{"formula": "monoclinic HfO2", "sg": "P21/c", "case": "Cd on Hf's site, net spin 2 μB at charge +2 and 1 μB at charge +1", "xc": "HSE06", "remark": "the same atoms are lower as another defect; the host also self-traps holes; such energies were too low in their lab check", "vertical photoionization energy (hole release from charge +2) [eV]": 1.34}
{"formula": "gallium nitride (GaN)", "case": "point defect Pd_Ga, spin-polarized, total moment 2 μB at charge state -1 and 1 μB at charge state -2", "xc": "DD-r²SCAN", "remark": "such values missed their lab check", "vertical photoionization energy (electron release from charge -2) [eV]": 0.99, "vertical emission energy if radiative (hole capture at charge -2) [eV]": 2.70}
{"formula": "InGaZnO4", "sg": "P2/m", "case": "vacancy of O next to interstitial H, with its cations ordered, on the O site with 1 Ga + 3 In neighbours at a mean 2.15 Å, net spin 0 μB at charge +3 and 1 μB at charge +2, in a metastable form at charge +2", "xc": "HISS", "remark": "one charge is never the lowest (negative U); the pair isn't bound at some charges; an unsure charge correction; such values missed their lab check", "vertical photoionization energy (electron release from charge +2) [eV]": 1.80, "vertical emission energy if radiative (hole capture at charge +2) [eV]": 2.24}
{"formula": "quartz (silica)", "sg": "P3221", "case": "point defect K_i, M_tot = 1 μ_B at q = 0, M_tot = 0 μ_B at q = -1, metastable state at q = -1", "xc": "DD-r²SCAN", "remark": "one charge is never the lowest (negative U); such values missed their lab check", "vertical photoionization energy (electron release from charge -1) [eV]": 3.49, "vertical emission energy if radiative (hole capture at charge -1) [eV]": 7.10}
{"formula": "silicon (Si)", "case": "point defect Cl_i, spin-polarized, total moment 0 μB at charge state +1 and 1 μB at charge state 0", "xc": "r2SCAN", "remark": "depends on the cell's size; such energies were too low in their lab check", "vertical photoionization energy (electron release from charge 0) [eV]": 0.07, "vertical emission energy if radiative (hole capture at charge 0) [eV]": 0.70, "vertical photoionization energy (hole release from charge +1) [eV]": 0.75}
{"formula": "beta-silicon nitride", "sg": "P63/m", "case": "point defect P_Si, spin-polarized, total moment 0 μB at charge state -1 and 1 μB at charge state -2", "xc": "HISS", "remark": "it has rearranged away from the named sites; one charge is never the lowest (negative U); such values missed their lab check", "vertical photoionization energy (electron release from charge -2) [eV]": 3.14, "vertical emission energy if radiative (hole capture at charge -2) [eV]": 3.49}
{"formula": "hexagonal lanthanum oxide", "sg": "P-3m1", "case": "point defect Zn_La, spin-polarized, total moment 0 μB at charge state -1 and 1 μB at charge state -2", "xc": "r2SCAN", "remark": "one charge is never the lowest (negative U); such energies were too low in their lab check", "vertical photoionization energy (electron release from charge -2) [eV]": 1.56}
{"formula": "monoclinic ZrO2", "sg": "P21/c", "case": "Ru on Zr's site, net spin 1 μB at charge -3 and 0 μB at charge -4, in a metastable form at charge -3", "xc": "HSE06", "remark": "one charge is never the lowest (negative U); a lower electronic state was found; such energies were too low in their lab check", "vertical photoionization energy (electron release from charge -4) [eV]": 2.30}
{"formula": "alpha-alumina", "sg": "R-3c", "case": "point defect Rh_i, spin-polarized, total moment 0 μB at charge state -1 and 1 μB at charge state -2", "xc": "HSE06", "remark": "the same atoms are lower as another defect; such energies were too low in their lab check", "vertical photoionization energy (electron release from charge -2) [eV]": 2.14, "vertical emission energy if radiative (hole capture at charge -2) [eV]": 5.97}